First-principles data

TbVO4 (I41/amd)
functional: r2SCAN
formation enthalpy: -3.25 eV atom⁻¹

zinc germanate (I41/amd, No. 141), Sn_Ge, 1 of 4 replaced
functional: DD-PBE0
remark: doubtful
calculated width of the largest electronic gap close to EF: 3.398 eV
experiment: undoped Zn2GeO4 (R-3): band gap 4.68 eV

Au2AgZn (P4/mmm), (110) surface, 4.2 Å film
functional: PBEsol
E_surf: 1.03 J/m2

ordered AuAl0.5Ga0.5GeSe4 (C2, No. 5)
functional: r2SCAN+D3(BJ)
remark: doubtful
hole effective mass mh* harmonically averaged over directions: 1.313 m_e

TiAu8 (I4/mmm, No. 139), neutral V_Au (next to 11 Au and 1 Ti), supercell of 27 atoms, under gold-rich conditions
functional: PBEsol
E_form: 0.71 eV

orthorhombic palladium monosilicide, Zn_Pd, 1 of 16 replaced
functional: r2SCAN
ΔE_sub: 2.08 eV

K3BP2 (C2/c), neutral B vacancy, 24-atom cell, from the pure elements
functional: SOGGA
remark: doubtful: it includes the strain energy of another functional's geometry
E_form: 0.94 eV

YRh3Sn2 (P6mm, No. 183), neutral V_Sn, 36-atom cell, chemical potentials of the pure elements
functional: PBEsol
E_form: 3.56 eV

CsCl-type potassium fluoride, Cl_F, 1 of 16 replaced
functional: r2SCAN
calculated width of the largest electronic gap close to EF: 7.233 eV
calculated E_LUMO − E_HOMO: 7.233 eV
experiment: undoped KF (Fm-3m): band gap 10.9 eV

Cs2NaVI6 (P-3m1, No. 164), neutral Ar_i, 30-atom cell, chemical potentials of the pure elements
functional: r2SCAN
remark: doubtful: the cells may be in different spin or electronic states, so their differences needn't come from the stated change
E_form: 0.05 eV

BaCaCdSb2 (1 0 0) (Cmc21, No. 36), slab thickness = 9.4 Å
functional: HSE12s
calculated Eg (direct): 1.146 eV

FeCuAl (P4/nmm, No. 129)
functional: HSE06
electronic DOS in a window of about ±0.2 eV centered on the Fermi energy: 0.261 states/eV per atom
near-EF spin polarization: -21.15 %
maximum local spin moment: 2.875 Bohr magnetons

ordered Ga0.8Al0.2Sb (I-4m2, No. 119)
functional: LDA
calculated E_LUMO − E_HOMO: 0.111 eV

ZrIn3 (1 0 0) (I4/mmm, No. 139), slab thickness = 6.3 Å
functional: MS-B86bl
remark: doubtful
electronic DOS in a window of about ±0.2 eV centered on the Fermi energy: 0.798 states/eV per atom

MgHfPt2As2 (I-42d)
functional: PBEsol
calculated E_gap: 0.00 eV

SrAuBi (11-20) (P63mc, No. 186), slab thickness = 9.6 Å
functional: r2SCAN
conduction band minimum below the vacuum level: 3.39 eV

Sr2ZnPAs (Cmc21)
functional: HSE06
remark: doubtful
electron effective mass: 0.20 m_e

Ta2NbW3Mo6 (Immm, No. 71)
functional: PET-OMat-S (machine-learned potential)
frequency of the lowest Γ-point optical mode (negative values denote imaginary frequencies): 118.1 cm-1

B4PAs2Sb (R3m), (11-20) surface, 5.1 Å film
functional: LDA
remark: doubtful
work function φ: 5.51 eV

TiPd7 (I4/mmm, No. 139)
functional: MACE-MPA-0 (machine-learned potential)
volume per atom: 15.3 Å^3/atom

Ti4CrCN4 (R3m, No. 160), Pb_Ti (site 2 of 4), 1 of 16 replaced
functional: r2SCAN
electronic DOS in a window of about ±0.4 eV centered on the Fermi energy: 0.348 states/eV per atom
near-EF spin polarization: -4.54 %
net magnetic moment of the simulation cell (spin only): 10.01 Bohr magnetons
maximum local spin moment: 2.442 Bohr magnetons

AgAlSnSe4 (Imma, No. 74), Sb_Se (next to 1 Ag, 2 Al and 1 Sn), 1 of 16 replaced
functional: SevenNet-l3i5 (machine-learned potential)
ΔE_sub: 1.21 eV

c-Zr3N4 (I-43d), Ca substituting for Zr, 1 in 12
functional: LDA
calculated width of the largest electronic gap close to EF: 0.883 eV
calculated E_LUMO − E_HOMO: 0.000 eV
experiment: undoped Zr3N4 (cubic (c-Zr3N4), I-43d): band gap 1.6 eV

Ni4AuS8 (F-43m, No. 216), In_Au, 1 of 4 replaced
functional: TM
electronic DOS in a window of about ±0.4 eV centered on the Fermi energy: 0.583 states/eV per atom